DFT results

tetragonal Cd₃Ir₂Fe (space group #123)
functional: r2SCAN
remark: not the ground state
lowest optical phonon at the zone centre (negative if imaginary): 75.29 cm⁻¹

Mg4SnSb (space group P4/mmm)
functional: PBEsol
lowest optical phonon at the zone centre (negative if imaginary): 71.13 cm⁻¹
resistivity from phonons at 300 K (in the basal plane): 24.47 μΩ cm
resistivity from phonons at 300 K (along c): 24.28 μΩ cm
electron-phonon coupling constant λ: 0.468
electrons' mean free path at 300 K: 6.891 nm

rhombohedral Sn₆Si₃Ge (space group #160), under uniaxial strain of -0.5% in the [11-20] direction
functional: r2SCAN
lowest optical phonon at the zone centre (negative if imaginary): 32.10 cm⁻¹

orthorhombic Hf₃BN₂ (space group #71)
functional: CHGNet 0.3.0 (machine-learned potential)
lowest optical phonon at the zone centre (negative if imaginary): 84.44 cm⁻¹